Calculated properties

formula & system & method & remark & reaction energy from the separated reactants to the adsorbed products [eV] \\
\hline
amorphous HfO2 with 6.7 F per nm² & reaction HfCl4 → HfCl3* + Cl* at a full inhibitor layer of aniline (bound by aniline → aniline*; 3.3 per nm²), less one molecule per cell,, 1.19 nm² cell & ωB97M-V//r²SCAN+rVV10 & not checked against measurements; in the adsorbed product the ligand only bridges to the surface; one patch of a glass that a learned potential made; the slab has a lower form & -2.06 \\